Simulation summary

LDA run on NiSn2 [Fm-3m] finished: aggregate compressional wave velocity VP = 4.227 km/s, polycrystalline transverse sound velocity = 2.072 km/s, Debye temperature from elastic wave velocities = 258.6 K
PBEsol run on CaSr2SSe2 [C2/c, monoclinic] finished: aggregate compressional wave velocity VP = 4.742 km/s, polycrystalline transverse sound velocity = 2.797 km/s, Debye temperature from elastic wave velocities = 306.8 K
HSE06 run on SrPb4Se4S [Immm] finished: aggregate compressional wave velocity VP = 3.502 km/s, polycrystalline transverse sound velocity = 1.981 km/s, Debye temperature from elastic wave velocities = 213.2 K
PBEsol run on Ir4Al3Sc [Im-3m, cubic] finished: aggregate compressional wave velocity VP = 5.375 km/s, polycrystalline transverse sound velocity = 2.942 km/s, Debye temperature from elastic wave velocities = 404.8 K
HSE06 run on CoNi7 [Fm-3m] (remark: doubtful) finished: aggregate compressional wave velocity VP = 5.262 km/s, polycrystalline transverse sound velocity = 3.153 km/s, Debye temperature from elastic wave velocities = 467.7 K
PBEsol run on Ba3In2As3P [C2] finished: aggregate compressional wave velocity VP = 3.598 km/s, polycrystalline transverse sound velocity = 1.996 km/s, Debye temperature from elastic wave velocities = 211.1 K
HSE06 run on Ga2AgLiSe4 [I-4, tetragonal] finished: aggregate compressional wave velocity VP = 3.847 km/s, polycrystalline transverse sound velocity = 2.014 km/s, Debye temperature from elastic wave velocities = 231.7 K
PBEsol run on Cu6Se3S [R3, rhombohedral] finished: aggregate compressional wave velocity VP = 4.143 km/s, polycrystalline transverse sound velocity = 1.827 km/s, Debye temperature from elastic wave velocities = 244.9 K